Calculated properties

| Crystal | System | Functional | Remark | Result |
|---|---|---|---|---|
| hydroxylated α-cristobalite SiO2(101) (single silanols, 4.9 OH/nm²) | Si atom (in C3H7ClSi; bonded to C and Cl, and to O of the surface) of the adsorbed product of the step O-Si(nPr)Cl2* + H → O-Si(nPr)Cl* + HCl (earlier: Si(nPr)Cl3 binds at O-H and loses Cl as HCl), adsorbed at an areal density of 0.61/nm² | PBEsol ΔSCF on r²SCAN+rVV10 geometries | not checked against measurements; the product may have lower forms | core-level Si 2p3/2 binding-energy shift (relative to Si bonded to C and 3 Cl in gaseous Si(nPr)Cl3) -1.17 eV |
| AlH(hfac)/Rh(111) | hfac: hexafluoroacetylacetonate | rev-vdW-DF2 | - | sum of net atomic Bader charges over the adsorbate 0.17 e; ΔΦ (after minus before adsorption) at one adsorbate per 1.57 nm² 0.06 eV; highest harmonic wavenumber of the adsorbate 3039 cm^-1 |